Crystal, Symmetry, Functional, Result
In3 Mg1 P5 Sn1, No. 4, r2SCAN+rVV10, shear modulus 31 GPa; Young's modulus 81 GPa
O12 Sc1 Y7, No. 15, r2SCAN, net moment 0.00 μB per atom
Cs3 F6 Nb2 O6 Ta1, No. 7, r2SCAN, "largest coupling of a shear thickness vibration 24.5 %; largest transverse coefficient e31,f of a clamped film 3.07 C/m²; largest harvesting figure e31,f²/ε 29.9 GPa"
Er1 F7 Rb1 Sb1, No. 63, r2SCAN+rVV10, density 4.95 g/cm³; energy above competing phases 110 meV/atom
TlAgBi2SnSe3S2, R3m, r2SCAN+rVV10, density 7.37 g/cm³; energy above competing phases 29 meV/atom; cohesive energy 3.25 eV/atom
In1 K1 P1, No. 12, r2SCAN+rVV10, volume 28.6 Å³ per atom
3R-CuInO2, -, r2SCAN+U, shear modulus 39 GPa; Young's modulus 106 GPa
F6 Na2 O1 W1(10-1) slab, No. 8, r2SCAN+U+rVV10, surface energy 0.30 J/m²